Ta2MoMnRu2 (space group I4mm) was studied in DFT (r2SCAN) (remark: doubtful: the cell and its end members may not have kept one structure), where its ΔE_mix vs. P4/mmm Ta3MnRu2 and P4/mmm Mo3MnRu2 equals 56.82 meV/atom.